{"formula": "bare Ge(100), with buckled dimers (p(2×2))", "case": "C atom (in C2H5; bonded to 2 H and C, and to Ge of the surface; one of 2 alike) of the adsorbed product of the step ZnEt* → Zn* + Et* (earlier: ZnEt2 dissociates at its bond to Et), coverage 0.78 per nm²", "xc": "r2SCAN+rVV10", "remark": "the product may have lower forms", "length of the C–H bond [Å]": 1.09, "bond length d(C-C) [Å]": 1.52, "d(C–Ge_surf) [Å]": 1.99, "height above the topmost non-hydrogen atom of the adsorbate-free surface [Å]": 1.4}
{"formula": "α-cristobalite SiO₂(101) slab with single (Q3) silanols at a coverage of 4.9 nm⁻²", "case": "C atom (in C2H7O3Si; bonded to 3 H and Si; one of 2 alike) of the adsorbed product of the step O-SiHMe2* + O3 → O-SiMe2(OOOH)* (earlier: SiH2Me2 binds at O-H and loses H as H2), adsorbate coverage of 0.61 per nm²", "xc": "r2SCAN+rVV10", "remark": "the product may have lower forms", "length of the C–H bond [Å]": 1.09, "length of the C–Si bond [Å]": 1.84, "height above the topmost non-hydrogen atom of the adsorbate-free surface [Å]": 1.4}
{"formula": "p(2×2) asymmetric-dimer reconstruction of clean Si(100)", "case": "C atom (bonded to H and 2 C) of intact adsorbed Pt(MeCp)Me3, adsorbate coverage of 0.85 per nm²", "xc": "r2SCAN+rVV10", "remark": "partly dissociated, with a bond stretched by over 18%; at best metastable, as a reacted form is lower", "length of the C–H bond [Å]": 1.08, "minimum bond distance r_min(C–C) [Å]": 1.35, "longest C-C bond distance [Å]": 1.48, "height above the topmost non-hydrogen atom of the adsorbate-free surface [Å]": 2.3}
{"formula": "hydroxylated monoclinic HfO2(-111), with 2.3 terminal OH, 2.3 bridging OH and 2.3 H2O per nm²", "case": "C atom (bonded to 2 H, C and S) of intact adsorbed EtSH, coverage 0.76 per nm²", "xc": "r2SCAN+rVV10", "length of the C–H bond [Å]": 1.09, "bond length d(C-C) [Å]": 1.51, "length of the C–S bond [Å]": 1.83, "height above the topmost non-hydrogen atom of the adsorbate-free surface [Å]": 1.5}